[r²SCAN] La4AuGaN (Cmcm, no. 63): formation enthalpy = -0.87 eV per atom
[r²SCAN+rVV10] Y4SiTe2Se (P2/m, no. 10) (remark: metallic, and in good metals electrons carry most of the heat): B/G ratio = 1.59, longitudinal sound velocity = 4.83 km/s, vt = 2.82 km/s, average speed of sound = 3.13 km/s, Debye temperature (ΘD) = 312 K, minimum lattice contribution to the thermal conductivity = 0.65 W m⁻¹ K⁻¹
[r²SCAN+rVV10] La6As2P3Se (C2/m, no. 12): occupied As 4p band centre relative to EF = -2.12 eV, P 3p orbital occupancy per atom = 3.9, occupied P 3p band centre relative to EF = -2.31 eV, Se 4p orbital occupancy per atom = 4.5, occupied Se 4p band centre relative to EF = -3.88 eV
[r²SCAN] BaZnIn (C2/m, no. 12) (remark: metallic, and in good metals electrons carry most of the heat): PBEsol Wiedemann-Franz electronic thermal conductivity κel at 300 K = 8.3 W m⁻¹ K⁻¹, B/G ratio = 1.81, longitudinal sound velocity = 2.60 km/s, vt = 1.47 km/s, average speed of sound = 1.63 km/s, Debye temperature (ΘD) = 157 K, minimum lattice contribution to the thermal conductivity = 0.32 W m⁻¹ K⁻¹
[r²SCAN] Ba2Pt4In3Ge (P-4m2, no. 115): DOS at the Fermi level (SOC included) = 0.50 per eV per atom
[r²SCAN] Zr2FePd9 (P4/mmm, no. 123): largest sphere-integrated spin magnetic moment = 3.66 μ_B
[r²SCAN] La3BeCrS7 (P6_3, no. 173): average Bader charge of La = 1.95 e, average Bader charge of Be = 1.68 e, average Bader charge of Cr = 1.37 e, average Bader charge of S = -1.27 e
[r²SCAN+rVV10] Sn4As2P (I-42m, no. 121): closest Sn–P contact distance = 2.62 angstrom, closest Sn–As contact distance = 2.71 angstrom
[r²SCAN] Li2HfTiIr2Ge2 (P-4m2): closest Li–Ge contact distance = 2.60 angstrom, closest Li–Ti contact distance = 2.60 angstrom, closest Ir–Ge contact distance = 2.63 angstrom, closest Ti–Ir contact distance = 2.63 angstrom, closest Hf–Ir contact distance = 2.69 angstrom
[r²SCAN+rVV10] K3SmTb2S6 (C2/m, no. 12): K 3p orbital occupancy per atom = 6.0, potassium 3p band centre (filled states only, valence band top at zero) = -12.68 eV, Sm 5d orbital occupancy per atom = 1.8, Tb 5d orbital occupancy per atom = 1.8, S 3p orbital occupancy per atom = 4.9, sulfur 3p band centre (filled states only, valence band top at zero) = -1.40 eV
[r²SCAN] YTaPt6 (P4/mmm, no. 123): interband part of Im ε(ω) at a photon energy of 0.5 eV = 8.8, interband part of Im ε(ω) at a photon energy of 0.75 eV = 14, interband part of Im ε(ω) at a photon energy of 1 eV = 19, interband part of Im ε(ω) at a photon energy of 1.25 eV = 30, interband part of Im ε(ω) at a photon energy of 1.5 eV = 31, interband part of Im ε(ω) at a photon energy of 2 eV = 30
[r²SCAN] Sc3Au2Zn (P-3m1, no. 164): formation enthalpy = -0.71 eV per atom
[r²SCAN] LaAlNpO6 (P-31c): density of states effective mass for electrons = 16 m_e, CB effective density of states at 300 K = 1.6e+21 per cm³, energy difference from the first conduction band to the next with the same spin = 0.00 eV, energy distance to the bottom of the conduction band of opposite spin = 0.14 eV, m*_DOS,h = 20 m_e, VB effective density of states at 300 K = 2.3e+21 per cm³
[r²SCAN+U] La4Mn6O19 (I23): O 2p orbital occupancy per atom = 4.8, occupied O 2p band centre relative to EF = -2.44 eV
[r²SCAN] BaMgNiGa2 (P4/mmm, no. 123): density of states at the Fermi energy = 0.35 per eV per atom
[r²SCAN] CuCrSe4 (P2_1/c, no. 14): average Bader charge of Cu = 0.52 e, average Bader charge of Cr = 1.20 e, average Bader charge of Se = -0.43 e
[r²SCAN] Hf2Pd (Fd-3m, no. 227): average Bader charge of Hf = 1.10 e, average Bader charge of Pd = -2.20 e
[HSE06] Bi4GeTe7 (P-3m1, no. 164): calculated minimum vertical gap between the valence and conduction bands = 0.95 eV, calculated band gap including spin-orbit coupling = 0.00 eV [experiment: band gap 0.22 eV (0 K), band gap 0.21 eV (electrical resistivity)]
[r²SCAN] Hf2Rh3Zn (P-3m1, no. 164): density of states at the Fermi energy = 0.66 per eV per atom
[r²SCAN+U+rVV10] BaHgMnBr4 (P2_1/m, no. 11): formation enthalpy = -1.51 eV per atom
[r²SCAN+U] Sr2CrTaO6 (I4/m, no. 87): calculated minimum vertical gap between the valence and conduction bands = 3.04 eV, calculated band gap including spin-orbit coupling = 2.72 eV
[r²SCAN] MgNi6Sn6 (P6/mmm, no. 191): elastic modulus c11 = 184 GPa, elastic modulus c12 = 84.5 GPa, elastic modulus c13 = 77.7 GPa, elastic modulus c33 = 271 GPa, elastic modulus c44 = 32.2 GPa
[r²SCAN] Au2InAl2 (P6_3/mmc, no. 194): rigidity modulus = 28.0 GPa, E-modulus = 76.9 GPa, Poisson's coefficient ν = 0.37, mass per unit volume = 9.46 g/cm^3, bulk modulus of elasticity = 102 GPa, universal elastic anisotropy index = 2.0
[HSE06] BaPbCd2F8 (I-4m2, no. 119): calculated band-gap energy = 5.32 eV